| formula | space group | functional | elastic constant C13 [GPa] | elastic constant C33 [GPa] | elastic constant C44 [GPa] | Poisson's ratio (Voigt–Reuss–Hill average) | empirical-model Hv [GPa] | longitudinal wave velocity of the polycrystalline aggregate [km s⁻¹] |
|---|---|---|---|---|---|---|---|---|
| Ga3Al4As7 | R3m | GGA-PBEsol | 35.73 | 141.5 | 36.15 | 0.258 | 6.197 | 5.355 |